With PET-MAD-S 1.6 (machine-learned potential), we obtain for Na2HCl in R-3m, No. 166 a formation energy of -1.1 eV per atom.

Calculations on ordered SrZr0.5Ti0.5O3 in Fm-3m, No. 225 with DFT (r2SCAN) yield a formation energy of -3.5 eV per atom.